Simulation summary

At the RPBE//rev-vdW-DF2 level, Ti(cyclo[CCHCHCHCH])(N(CH3)2)3 adsorbed on Si-terminated C49-TiSi2(021) (axes a < c < b) (remark: the same calculation in rev-vdW-DF2 missed its lab check) shows a formation energy w.r.t. Ti(s) + CH$_{4}$(g) + NH$_{3}$(g) + H$_{2}$(g) of 12.79 eV.
According to HISS, V_O near the interfaces of SiO$_{2}$ on polar-terminated GaN (GaN(0001)/a-SiO$_{2}$, Ga face, interface 1, 4.4 Å into a-SiO$_{2}$, site coordinated by 2 Si, Fermi energy at the GaN valence-band edge, vs. O$_{2}$ molecules) (remark: one site in one model; not checked against measurements) has an E^f (q = 0) of 6.08 eV.
At the HISS level, N on O's site in amorphous InGaZnO4 of low density (5.53 g/cm³) (at an O site originally bonded to Ga at 1.90 Å, Zn at 2.02 Å, In at 2.11 Å, Zn at 2.12 Å, Fermi level at the conduction band minimum, against ½N2 and ½O2) (remark: a learned potential made the glass; not checked against measurements, and a related check on crystals missed; one site in one model) shows a defect formation energy E^f[X^q] for q = +1 of 6.15 eV and a defect formation energy E^f[X^q] for q = -1 of 3.62 eV.
According to RPBE//rev-vdW-DF2, Ta(NH$_{2}$)(HF)F$_{3}$(ads) on nitrogen-terminated ε-TaN(10$\bar{1}$1) (remark: the same calculation in rev-vdW-DF2 missed its lab check) has a formation energy w.r.t. Ta(s) + HF(g) + NH$_{3}$(g) + H$_{2}$(g) of -5.96 eV.
According to r2SCAN+rVV10//rev-vdW-DF2, SiHBr(ads) on Si-terminated WSi$_{2}$(112), tetragonal phase (remark: the same calculation in rev-vdW-DF2 missed its lab check; the surface itself rearranges) has a formation energy w.r.t. SiH$_{4}$(g) + HBr(g) + H$_{2}$(g) of -1.70 eV.
According to HSE, interstitial O in amorphous In-Ga-Zn oxide (In:Ga:Zn = 4:1:1) (at a site where it rests at charge 0 as a peroxide ion, with O bonded to Zn at 2.01 Å, In at 2.21 Å, In at 2.65 Å, and O bonded to In at 2.20 Å, In at 2.26 Å, Fermi level at the conduction band minimum, against ½O2) (remark: a learned potential made the glass; not checked against measurements, and a related check on crystals missed; one site in one model; includes a lasting rearrangement of the glass) has a defect formation energy E^f[X^q] for q = 0 of 0.21 eV.
At the DD-PBE0 level, N on O's site in amorphous In-Ga-Zn oxide (In:Ga:Zn = 5:1:6) (at an O site originally bonded to In at 1.99 Å, In at 2.19 Å, In at 2.20 Å, In at 2.24 Å, Fermi level at the conduction band minimum, against ½N2 and ½O2) (remark: a learned potential made the glass; not checked against measurements, and a related check on crystals missed; one site in one model) shows a defect formation energy E^f[X^q] for q = +1 of 5.73 eV and a defect formation energy E^f[X^q] for q = -1 of 3.09 eV.
At the r2SCAN+rVV10//rev-vdW-DF2 level, atomic C coadsorbed with 5.9 preadsorbed CO per nm² on Ru(0001) (surface cell area 1.02 nm²) (remark: the same calculation in rev-vdW-DF2 missed its lab check on clean surfaces) shows a formation energy w.r.t. CH$_{4}$(g) + H$_{2}$(g) of 1.29 eV and a change in adsorption energy relative to the clean surface (positive = weaker binding) of 0.16 eV.
According to HSE06 (relaxed in HSE06), a-In-Ga-Zn-O (In:Ga:Zn = 1:2:1) containing an F_i defect (site occupied as fluoride at defect charge -1, F bound 2.04 Å from Zn and 2.05 Å from Ga, electron chemical potential at the CBM, ½F$_{2}$ reference state) (remark: a learned potential made the glass; not checked against measurements; one site in one model) has a defect formation energy E^f[X^q] for q = -1 of -3.30 eV.
At the DD-PBE0 level, substitutional N at the O site in a-InGaZnO with In:Ga:Zn = 5:1:3 (relative to half a molecule each of N$_{2}$ and O$_{2}$, electron chemical potential at the CBM, O site with original nearest neighbours Zn at 1.90, 2.10 Å and In at 2.11, 2.15 Å) (remark: a learned potential made the glass; not checked against measurements, and a related check on crystals missed; a single hole may be bound too weakly; one site in one model) shows a defect formation energy E^f[X^q] for q = 0 of 4.74 eV.
According to rev-vdW-DF2, EtCp adsorbed on Al/Ni-terminated NiAl(110) (remark: this method missed its lab check) has a formation energy w.r.t. CH$_{4}$(g) + H$_{2}$(g) of 6.43 eV.
At the HSE level, the F-for-O substitution in amorphous Ga-Zn oxide with 1 Ga to every 1 Zn (O site with Ga–O = 1.83 Å and Zn–O = 1.97, 2.07, 2.31 Å before defect formation, E$_{F}$ = E$_{CBM}$, chemical potentials from ½F$_{2}$ and ½O$_{2}$) (remark: a learned potential made the glass; not checked against measurements; one site in one model) shows a defect formation energy E^f[X^q] for q = +1 of -0.24 eV and a defect formation energy E^f[X^q] for q = -1 of 0.45 eV.
At the optB88-vdW//rev-vdW-DF2 level, SiH$_{2}$SiH$_{2}$ adsorbed on Si-terminated PtSi(011) (axes b < a < c) (remark: the same calculation in rev-vdW-DF2 missed its lab check) shows a formation energy w.r.t. SiH$_{4}$(g) + H$_{2}$(g) of -1.46 eV.
According to HSE06 (relaxed in HSE06), F on O's site in amorphous Ga-Zn oxide (Ga:Zn = 1:5) (at an O site originally bonded to Zn at 1.93 Å, Zn at 1.95 Å, Zn at 1.95 Å, Zn at 2.02 Å, Fermi level at the conduction band minimum, against ½F2 and ½O2) (remark: a learned potential made the glass; not checked against measurements; one site in one model) has a defect formation energy E^f[X^q] for q = +1 of -0.02 eV.
According to HSE, interstitial Cl in amorphous In-Ga-Zn oxide (In:Ga:Zn = 1:3:2) (at a site where it rests at charge -1 as a chloride ion, with Cl bonded to Ga at 2.39 Å, Zn at 2.49 Å, Zn at 2.64 Å, Fermi level at the conduction band minimum, against ½Cl2) (remark: a learned potential made the glass; not checked against measurements; one site in one model) has a defect formation energy E^f[X^q] for q = -1 of -1.03 eV.
At the RPBE//rev-vdW-DF2 level, SiHCl$_{2}$ on the Si-terminated tetragonal MoSi$_{2}$(112) surface at an initial N coverage of 9.7 atoms/nm² (surface cell area 1.24 nm²) (remark: the same calculation in rev-vdW-DF2 missed its lab check on clean surfaces; the surface itself rearranges; the layer has a lower arrangement that the search missed; may include a further rebuilding of the surface) shows a formation energy w.r.t. HCl(g) + SiH$_{4}$(g) + H$_{2}$(g) of -1.74 eV.
According to r²SCAN, near-interface O vacancy in Si$_{2}$N$_{2}$O/Si(001) (1.8 Å into a-Si$_{2}$N$_{2}$O from interface 2, 2 Si neighbors (E$_{F}$ = E$_{VBM}$ of Si, μ set by O$_{2}$ molecules)) (remark: one site in one model; not checked against measurements) has an E^f (q = +2) of 5.74 eV and an E^f (q = 0) of 5.73 eV.
At the rev-vdW-DF2 level, CNH adsorbed on Si-terminated IrSi(011) (axes b < a < c) (remark: this method missed its lab check) shows a formation energy w.r.t. CH$_{4}$(g) + NH$_{3}$(g) + H$_{2}$(g) of 1.65 eV.
According to optB88-vdW//rev-vdW-DF2, CHCHCCHCH adsorbed on Cu(111) (remark: the same calculation in rev-vdW-DF2 missed its lab check) has a formation energy w.r.t. CH$_{4}$(g) + H$_{2}$(g) of 7.22 eV.
At the DD-PBE0 level, a-In-Ga-Zn-O (In:Ga:Zn = 3:1:2) containing an F_i defect (fluoride site in the -1 state, F bound to 3 Zn (1.93, 2.09, 2.16 Å), E$_{F}$ at the CB edge, vs. ½F$_{2}$) (remark: a learned potential made the glass; not checked against measurements; one site in one model; includes a lasting rearrangement of the glass) shows a defect formation energy E^f[X^q] for q = -1 of -3.66 eV.
According to r2SCAN+rVV10//rev-vdW-DF2, Al(CH$_{3}$)$_{2}$ on Al/Sc-terminated Al$_{3}$Sc(111) with 16.4 preadsorbed Al atoms/nm² (surface cell area 1.16 nm²) (remark: the same calculation in rev-vdW-DF2 missed its lab check on clean surfaces; the surface itself rearranges; the layer rearranges into a lower form than its reference; an adsorbed state may be short-lived) has a formation energy relative to Al(s), CH$_{4}$(g) and H$_{2}$(g) of 0.90 eV and a change in adsorption energy relative to the clean surface (positive = weaker binding) of 0.58 eV.
According to optB88-vdW//rev-vdW-DF2, adsorbed atomic O on Ni/Si-terminated, (111)-oriented NiSi predosed with Si to a coverage of 13.0 × 10¹⁴ adatoms/cm² (surface cell area 1.16 nm²) (remark: the same calculation in rev-vdW-DF2 missed its lab check on clean surfaces) has a formation energy w.r.t. H$_{2}$O(g) + H$_{2}$(g) of -1.51 eV and a change in adsorption energy relative to the clean surface (positive = weaker binding) of -0.11 eV.
According to RPBE//rev-vdW-DF2, SiCl$_{2}$N(C(CH$_{3}$)(NCH(CH$_{3}$)$_{2}$))(CH(CH$_{3}$)$_{2}$)(ad) on the (110) face of CoSi$_{2}$ ending in a mixed Co–Si layer (remark: the same calculation in rev-vdW-DF2 missed its lab check) has a formation energy against CH$_{4}$(g), NH$_{3}$(g), SiH$_{4}$(g), HCl(g) and H$_{2}$(g) of 7.55 eV.
According to RPBE//rev-vdW-DF2, atomic H adsorbed on Al-terminated RuAl(100) precovered with 20.5 O per nm² (1.07 nm² cell) (remark: the same calculation in rev-vdW-DF2 missed its lab check on clean surfaces; the surface itself rearranges; an adsorbed state may be short-lived; the layer has a lower arrangement that the search missed; may include a further rebuilding of the surface) has an energy of formation from H$_{2}$(g) of -0.54 eV and a change in adsorption energy relative to the clean surface (positive = weaker binding) of -0.38 eV.